compound; space group; case; method; result
ZnNb₂; P4/nmm; -; MS-PBEl; mean density of states in a window of roughly ±0.2 eV centred on EF 0.906 states/eV per atom
Ru₃Nb; P6₃/mmc; -; HISS; mean density of states in a window of roughly ±0.2 eV centred on EF 0.789 states/eV per atom
PdBaAs₂; Cmcm; -; DFT-HSE06; mean density of states in a window of roughly ±0.2 eV centred on EF 0.266 states/eV per atom
PdIn; P6₃/mmc; constrained to the InCu lattice; DFT-HSE06; "mean density of states in a window of roughly ±0.2 eV centred on EF 0.279 states/eV per atom; mean Fermi speed 10.92 10⁵ m/s"